gas-phase EI fragmentation GeF₃ + e⁻ → [GeF₂]⁺ + F + 2e⁻
functional: PBE0-D3(BJ)//ωB97X-D3(BJ)
remark: not checked against measurements
thermochemical threshold energy at 0 K: 14.27 eV

dissociative electron capture by gaseous Mo(C₂H₄)(CO)₄ to form the Mo(C₂H₄)(CO)₃⁻ anion and neutral CO
functional: r2SCAN-D4//ωB97X-D3(BJ)
remark: not checked against measurements
thermochemical threshold energy at 0 K: 0.01 eV

the gas-phase dissociative electron attachment e⁻ + Si(nPr)Cl → SiCl⁻ + nPr
functional: B2GP-PLYP-D3(BJ)//ωB97X-D3(BJ)
remark: not checked against measurements
thermochemical threshold energy at 0 K: 1.74 eV

dissociative electron attachment to gas-phase BiH₃ yielding H⁻ and BiH₂
functional: CCSD(T)//ωB97X-D3(BJ)
remark: not checked against measurements
thermochemical threshold energy at 0 K: 1.72 eV